DFT results

* ordered Ba₂Ge₀.₅Si₀.₅S₄ (010) (Pmc2₁), terminated by Ba over 2 S: r2SCAN+rVV10 surface formation energy 0.38 J/m^2
* Ho2CdGe2 (P4/mbm), (100) surface, ending in half a plane of Cd over Ge: DFT-r2SCAN surface formation energy 1.18 J/m^2
* 1T-vanadium diselenide (0001), terminated by Se over V: r2SCAN+rVV10 surface formation energy 0.19 J/m^2
* Ag3SnP7 (P21/m), (100) surface, ending in Ag2Sn over 3 P: DFT-r2SCAN surface formation energy 0.64 J/m^2
* tin monosulfide (130) (Cmc2₁), terminated by S over Sn: r2SCAN+rVV10 surface formation energy 0.53 J/m^2
* Ag₂PO₄ (111) (Fddd), terminated by Ag over O: DFT-r2SCAN surface formation energy 0.38 J/m^2
* Sn₂La (001) (Cmmm), terminated by a half-occupied layer of Sn over La₂Sn: DFT-r2SCAN surface formation energy 1.00 J/m^2
* Hg₃Tl₂S₄ (20-1) (C2/c), terminated by Tl over S, Hg, Tl, HgS₂ and S: r2SCAN+rVV10 surface formation energy 0.43 J/m^2
* In₂Ba₃O₅Cl₂ (001) (I4/mmm), terminated by Cl over Ba: DFT-r2SCAN surface formation energy 0.15 J/m^2
* Pr₅B₂C₅ (100) (P4/ncc), terminated by Pr over C and B: DFT-r2SCAN surface formation energy 1.31 J/m^2
* K6CoS4 (P63mc), (10-10) surface, ending in K over 2 K: r2SCAN+rVV10 surface formation energy 0.36 J/m^2
* SnMnPd₂ (111) (Fm-3m), terminated by a half-occupied layer of Mn over Pd: DFT-r2SCAN surface formation energy 1.34 J/m^2
* SnPdPr (10-10) (P-62m), terminated by Pr over Pd: DFT-r2SCAN surface formation energy 1.20 J/m^2
* Re₂Nd (0001) (P6₃/mmc), terminated by a half-occupied layer of Re over Nd: DFT-r2SCAN surface formation energy 1.73 J/m^2
* V₂NbB₄ (001) (Immm), terminated by V over B: DFT-r2SCAN surface formation energy 3.64 J/m^2
* orthorhombic Ag2SO4 (Fddd), (111) surface, ending in Ag over O: DFT-r2SCAN surface formation energy 0.33 J/m^2
* AuLuSi (0001) (P-6m2), terminated by a half-occupied layer of Lu over Au: DFT-r2SCAN surface formation energy 1.54 J/m^2
* InNi₂Zr₂ (100) (P4/mbm), terminated by Zr over Ni: DFT-r2SCAN surface formation energy 2.07 J/m^2
* AlCo₂Ta₂Sb (110) (I-42d), terminated by AlCo2Ta2Sb over AlCo2Ta2Sb: DFT-r2SCAN surface formation energy 2.51 J/m^2
* La₄N₂S₃ (010) (Pnnm), terminated by S over La: DFT-r2SCAN surface formation energy 0.85 J/m^2
* lanthanum tritelluride (010) (Cmcm), terminated by 2 Te over La: r2SCAN+rVV10 surface formation energy 0.18 J/m^2
* In₃Sc₂YSe₆ (001) (C2/m), terminated by a half-occupied layer of In over 3 Se: r2SCAN+rVV10 surface formation energy 0.24 J/m^2
* AlNi₄Zr₅ (201) (P4/m), terminated by 2 Ni over Zr: DFT-r2SCAN surface formation energy 1.84 J/m^2
* CrTbTeO₆ (10-10) (P-31c), terminated by Cr (out of CrTe) over a half-occupied layer of O, a half-occupied layer of O, Te (out of CrTe) and Tb₂O₄: r2SCAN+U surface formation energy 1.50 J/m^2